Simulation summary

crystal  space group  system  theory  remark  result
hexagonal La2O3  P-3m1  N replacing O, spin magnetic moments of 0 and 1 μB in charge states +7 and +6, respectively, metastable in charge state +6  DD-r2SCAN  it has rearranged away from the named sites; one charge is never the lowest (negative U); an unsure charge correction; such values missed their lab check  free-to-bound emission linewidth at 0 K (electron capture in charge state +7) 0.41 eV
monoclinic HfO2  P21/c  W on Hf's site next to a vacancy of Hf, net spin 0 μB at charge -2 and 1 μB at charge -3  HISS  the host also self-traps holes; such values missed their lab check  spectral width of the emission at T = 0 K (h⁺ capture, initial q = -3) 0.56 eV
alpha-Al2O3  R-3c  Co replacing Al, spin magnetic moments of 2 and 3 μB in charge states 0 and -1, respectively, metastable in charge state 0  HISS  a lower electronic state was found; such values missed their lab check  free-to-bound emission linewidth at 0 K (electron capture in charge state 0) 0.79 eV; spectral width of the emission at T = 0 K (h⁺ capture, initial q = -1) 0.72 eV
zinc-blende GaAs  F-43m  Os on Ga's site, net spin 0 μB at charge +1 and 1 μB at charge 0  HSE06  such values missed their lab check  free-to-bound emission linewidth at 0 K (electron capture in charge state +1) 0.12 eV; spectral width of the emission at T = 0 K (h⁺ capture, initial q = 0) 0.12 eV